DFT results

| formula | space group | system | functional | remark | relaxation volume at charge -2, Fermi level at the top of the valence band [Å^3] | ΔV_rel (q = -2, EF = EC) [Å^3] | dΔE_f/dε for (001) in-plane biaxial strain (positive in tension), q = -2, εF = 0 at the VBM [meV/%] | linear coefficient of E_f(ε) for uniaxial stress in the [100] direction, ε > 0 in tension, charge state -2, εF at the VBM [meV/%] |
|---|---|---|---|---|---|---|---|---|
| HfZrO4 (HZO) | No. 7 | complex of C replacing O and W replacing Hf, ordered alloy, lowest-energy configuration for each charge state | DD-r2SCAN | not checked against measurements | 7.6 | 3.3 | -129 | -7 |